Formula, Symmetry, System, Theory, Remark, Result
ErS, #194, -, PBE, -, density of states N(E) averaged over approximately E_F ± 0.2 eV 2.786 states/eV per atom; avg. Fermi velocity v_F 0.682 10⁵ m/s; spin polarization near the Fermi level -89.36 %; maximum local spin moment 2.372 Bohr magnetons; ΔE relative to the B1 phase 73.96 meV/atom
cubic perovskite BaO3Pb, -, -, LDA, doubtful, density of states N(E) averaged over approximately E_F ± 0.2 eV 0.124 states/eV per atom
FeNi2Pd, #160, -, PBEsol, -, density of states N(E) averaged over approximately E_F ± 0.2 eV 1.206 states/eV per atom; avg. Fermi velocity v_F 2.648 10⁵ m/s; spin polarization near the Fermi level -67.72 %; maximum local spin moment 2.691 Bohr magnetons
ordered Ta0.5Nb0.5P, #25, -0.5% [100] uniaxial strain, LDA, -, density of states N(E) averaged over approximately E_F ± 0.2 eV 0.183 states/eV per atom; strain energy 0.292 meV/atom; uniaxial stress (tension positive) -1.153 GPa